{"formula": "Ca2CdSe2F2", "sg": "P-4m2", "xc": "DFT-PBEsol", "total (electronic + ionic) dielectric constant": 13.5}
{"formula": "rhombohedral MgYScHfO6", "sg": "#146", "case": "-3.6% equibiaxial strain in (0001), other strain components zero", "xc": "DFT-PBEsol", "total (electronic + ionic) dielectric constant": 14.4}
{"formula": "Cs2Cu2SSe", "sg": "Amm2", "xc": "DFT-r2SCAN", "total (electronic + ionic) dielectric constant": 7.1}
{"formula": "K2ZrWO6", "sg": "Fm-3m", "xc": "DFT-PBEsol", "total (electronic + ionic) dielectric constant": 132.7}
{"formula": "monoclinic Cu2SiS3", "sg": "Cc", "case": "+3.6% uniaxial strain along [001]", "xc": "DFT-PBEsol", "remark": "doubtful", "total (electronic + ionic) dielectric constant": 11.9}
{"formula": "monoclinic Na2CaSnSTe3", "sg": "#8", "case": "under biaxial strain of +1% in the (100) plane", "xc": "DFT-r2SCAN", "total (electronic + ionic) dielectric constant": 6.9}
{"formula": "tetragonal MgP2", "sg": "#98", "xc": "DFT-PBEsol", "remark": "doubtful", "total (electronic + ionic) dielectric constant": 12.7}
{"formula": "monoclinic Ba2SrWO6", "sg": "#12", "xc": "DFT-PBEsol", "total (electronic + ionic) dielectric constant": 26.6}
{"formula": "orthorhombic Na2SiS3", "sg": "#36", "case": "in the unit cell of Ag2SiS3", "xc": "r2SCAN+D3(BJ)-ATM", "total (electronic + ionic) dielectric constant": 5.5}
{"formula": "orthorhombic Ga5AlN6", "sg": "#25", "xc": "DFT-r2SCAN", "total (electronic + ionic) dielectric constant": 9.5}
{"formula": "MgGaAsO", "sg": "Pca21", "xc": "DFT-r2SCAN", "total (electronic + ionic) dielectric constant": 12.2}
{"formula": "monoclinic ordered Mg0.5Zn0.5Se0.75S0.25", "sg": "#7", "xc": "DFT-r2SCAN", "total (electronic + ionic) dielectric constant": 7.9}
{"formula": "triclinic NaAuHPS4", "sg": "#1", "xc": "DFT-r2SCAN", "total (electronic + ionic) dielectric constant": 8.3}
{"formula": "monoclinic ordered CdSiAs0.5P1.5", "sg": "#5", "xc": "DFT-PBEsol", "remark": "doubtful", "total (electronic + ionic) dielectric constant": 14.0}
{"formula": "monoclinic Ba2LaTaO6", "sg": "#14", "lab value": "Ba2LaTaO6 (phase not stated): static permittivity = 37.1 (ceramic, microwave frequency)", "xc": "DFT-PBEsol", "total (electronic + ionic) dielectric constant": 38.8}
{"formula": "orthorhombic lanthanum yttrium oxide", "sg": "#62", "case": "P = 6 GPa", "lab value": "LaYO3 (Pnma): static permittivity = 29 (film, La2O3 and Y2O3 combined 1:1)", "xc": "DFT-r2SCAN", "total (electronic + ionic) dielectric constant": 33.5}